When a Si atom (bonded to 2 O at 1.64 to 1.77 Å and 2 C at 1.86 to 1.88 Å; 3.2 Å from the defect's centre; 0.7 Å into the 4H-SiC from the interface) at a Si vacancy (charge +2; 0.7 Å into the 4H-SiC from the interface) in a stack of heterostructure of SiO2 on 4H-SiC with (11-20) substrate orientation is calculated with HSE06 ΔSCF (remark: atoms' shifts narrowly missed their lab check; one small model of the interface; includes a wider rearrangement of the stack; atoms move off their sites; the frozen core made Si's shifts 12% too large in test molecules), the defect-induced shift in the Si 2p binding energy of the same atom is 2.14 eV. When a Si atom (bonded to 1 O at 1.69 Å and 3 Si at 2.35 to 2.36 Å; 1.8 Å from the defect's centre; 0.7 Å into the Si from the interface) at a regular Si-Si bond with added H (charge -1; 0.3 Å into the amorphous SiO2 from the interface) in a stack of SiO2 film on the Si(001) substrate is calculated with HSE06 ΔSCF (remark: atoms' shifts narrowly missed their lab check; one small model of the interface; the passivant doesn't stay bonded at the defect; the frozen core made Si's shifts 12% too large in test molecules), the silicon 2p core-electron binding energy relative to its average inside the Si with the defect absent is 0.59 eV.